Formula  Case  Functional  Remark  Segregation energy per Ga atom from the film center, negative if favored [eV per Ga]
substrate-free ZrO2 film 6 cation layers thick, cut parallel to the (-111) plane of the monoclinic P21/c crystal  unpassivated, 44 Å² cell containing 2 Ga_Zr and 1 oxygen vacancy, dopants in the second cation layer from the surface  LDA on r2SCAN+rVV10 geometries  the same calculation in r2SCAN+rVV10 missed its lab check  -0.293